{"formula": "near-interface H interstitial at Al2O3 on In0.5Ga0.5As(110)", "case": "8.0 Å into the In0.5Ga0.5As from interface 2, the lower (110) face of In0.5Ga0.5As against Al2O3, bonded to 1 As at charge +1, bonded to 1 Ga at charge -1", "xc": "HSE", "remark": "one site in one model; a metastable level; its depth differs with its charge; this method missed its lab check", "E_t − E_v (0/-1), In0.5Ga0.5As [eV]": 0.25, "(0/-1) charge transition level below the CBM of In0.5Ga0.5As [eV]": 0.27, "0/-1 trap level above the valence band edge of amorphous Al2O3 [eV]": 3.61, "depth of the (0/-1) defect level below the conduction band edge of amorphous Al2O3 [eV]": 1.83}